With EAM (force field), we obtain for Fe5Cu3 [No. 166] a lowest zone-centre optic mode frequency (negative when imaginary) of 88.11 cm-1.
Calculations on PtCu2 [No. 12] (P = 16 GPa) with HSE06 yield a density of states within about 0.2 eV of the Fermi energy of 0.265 states/eV per atom.
Calculations on trirutile CuTa2O6 with r2SCAN yield a calculated band gap Eg of 0.29 eV. As measured, CuTa2O6 (phase not stated) has a band gap of 2.4 eV.
With HSE06, we obtain for B2SbAs [No. 8] (Cm configuration, 50% heteroatomic pairs) a crystallographic density Dx of 5.791 g/cm^3, a ⟨dNN⟩ of 2.115 angstrom, a unit cell dimension a of 13.14 angstrom, a lattice parameter b of 3.521 angstrom, a unit-cell edge length c of 8.443 angstrom and a conventional unit cell angle β of 106.0 °.
With LDA, we obtain for CoNi [No. 221] (remark: doubtful: it includes the strain energy of another functional's geometry) an energy per atom referenced to the P4/nmm structure of 200.2 meV/atom.
Calculations on PbMn2N3 [No. 63] with PET-OMat-S (machine-learned potential) (remark: without LO-TO splitting) yield a top zone-centre optical mode of 731 cm-1.
With HSE06, we obtain for Sr2TeSe2 [No. 139] (P = 4 GPa) a calculated band gap Eg of 1.60 eV.
With HSE06, we obtain for MgNi2O3 [No. 65] (using the MgCu2O3 cell parameters) (remark: doubtful: the run may have ended in a false, metastable or unconverged electronic or spin state) a calculated band gap Eg of 1.08 eV.